{"formula": "Ho3O3Br2Cl", "sg": "P4/nmm", "xc": "DFT-PBE", "remark": "4f moments left out", "magnetic moment [μB/atom]": 0.00}
{"formula": "LiUCu2P2", "sg": "P-3m1", "xc": "DFT-PBE", "magnetic moment [μB/atom]": 0.46}
{"formula": "KFeNiP2", "sg": "P4/nmm", "xc": "DFT-r2SCAN", "magnetic moment [μB/atom]": 0.00}
{"formula": "Ti3Se3SBr4", "sg": "Pm", "xc": "r2SCAN+rVV10", "magnetic moment [μB/atom]": 0.00}
{"formula": "K2RuBr6", "sg": "C2/m", "xc": "r2SCAN+rVV10", "magnetic moment [μB/atom]": 0.00}
{"formula": "KFePO4", "sg": "P-1", "xc": "r2SCAN+U", "magnetic moment [μB/atom]": 0.00}
{"formula": "NaRaSF", "sg": "P4/nmm", "xc": "DFT-r2SCAN", "magnetic moment [μB/atom]": 0.00}
{"formula": "CuNi3O4", "sg": "C2/m", "xc": "r2SCAN+U", "remark": "the magnetic order is undecided", "magnetic moment [μB/atom]": 0.12}
{"formula": "Cu2Cd3P10", "sg": "R3m", "xc": "DFT-r2SCAN", "magnetic moment [μB/atom]": 0.00}
{"formula": "K2BaPtSe5", "sg": "P21/m", "xc": "r2SCAN+rVV10", "magnetic moment [μB/atom]": 0.00}
{"formula": "Ca7Zr3Sb2O18", "sg": "P21/c", "xc": "DFT-r2SCAN", "magnetic moment [μB/atom]": 0.00}
{"formula": "Zr2Hg3Cd3", "sg": "R-3m", "xc": "DFT-r2SCAN", "magnetic moment [μB/atom]": 0.00}
{"formula": "La2AlGe2", "sg": "Amm2", "xc": "DFT-r2SCAN", "remark": "the magnetic order is undecided", "magnetic moment [μB/atom]": 0.11}
{"formula": "Cs2ThF6", "sg": "I4/mmm", "xc": "DFT-HSE06", "magnetic moment [μB/atom]": 0.00}
{"formula": "K3Na3Tl2Br8", "sg": "R-3m", "xc": "r2SCAN+rVV10", "magnetic moment [μB/atom]": 0.00}
{"formula": "Cs2PoCl6", "sg": "P-3m1", "xc": "r2SCAN+rVV10", "magnetic moment [μB/atom]": 0.00}
{"formula": "alpha-caesium bifluoride", "sg": "I4/mcm", "xc": "DFT-r2SCAN", "magnetic moment [μB/atom]": 0.00}
{"formula": "GdScAl6", "sg": "Fm-3m", "xc": "DFT-r2SCAN", "magnetic moment [μB/atom]": 0.00}
{"formula": "Na2FeBr4", "sg": "Cmmm", "xc": "r2SCAN+rVV10", "magnetic moment [μB/atom]": 0.00}
{"formula": "orthorhombic holmium nickel oxide", "xc": "DFT-PBE", "remark": "4f moments left out", "magnetic moment [μB/atom]": 0.20}
{"formula": "TmOF", "sg": "R-3m", "xc": "DFT-PBEsol", "remark": "4f moments left out", "magnetic moment [μB/atom]": 0.00}
{"formula": "Zr3Pd3Ga2Sb", "sg": "P3m1", "xc": "DFT-r2SCAN", "magnetic moment [μB/atom]": 0.00}
{"formula": "Li3MnAgBi2", "sg": "I212121", "xc": "r2SCAN+rVV10", "magnetic moment [μB/atom]": 0.00}
{"formula": "NaSrPtH3", "sg": "P63/mmc", "xc": "DFT-HSE06", "magnetic moment [μB/atom]": 0.00}
{"formula": "Fe3ZnC", "sg": "Pm-3m", "xc": "DFT-PBE", "magnetic moment [μB/atom]": 0.82}
{"formula": "HfCoH7", "sg": "F-43m", "xc": "DFT-r2SCAN", "magnetic moment [μB/atom]": 0.00}
{"formula": "EuAgBi", "sg": "Pnma", "xc": "DFT-r2SCAN", "magnetic moment [μB/atom]": 2.33}
{"formula": "rhombohedral bismuth iodide", "xc": "r2SCAN+D4", "magnetic moment [μB/atom]": 0.00}
{"formula": "K3AuGe4", "sg": "Pmmn", "xc": "r2SCAN+rVV10", "magnetic moment [μB/atom]": 0.00}
{"formula": "Pr5Si3O9N3", "sg": "P63/m", "xc": "DFT-r2SCAN", "remark": "4f moments left out", "magnetic moment [μB/atom]": 0.00}
{"formula": "Ti3B4O", "sg": "R-3m", "xc": "DFT-r2SCAN", "magnetic moment [μB/atom]": 0.00}
{"formula": "Li2YbO2", "sg": "P-3m1", "xc": "DFT-r2SCAN", "magnetic moment [μB/atom]": 0.00}